reactant complex of the gas-phase oxygen transfer Mo(EtCp)2 + N2O → MoO(EtCp)2 + N2, S = 1 by ωB97X-D3(BJ) -> r(N–O) of the scissile bond 1.18 Å, Mayer bond order of the N–O bond broken in the reaction 1.70, distance between the Mo and O atoms that become bonded in the reaction 4.27 Å, bond order (Mayer) of the Mo–O bond formed on going from reactants to products 0.00